Simulation summary

tetragonal Ni₄PdPt₄ intermetallic in #139 by r2SCAN meta-GGA → principal component of the electric field gradient at the palladium site 2.91 ×10²¹ V/m², EFG asymmetry parameter η at the Pd site 0.00, modulus of the palladium nuclear quadrupole coupling e²Qq/h 46.4 MHz, position of the highest-frequency peak in the palladium NQR spectrum 13.9 MHz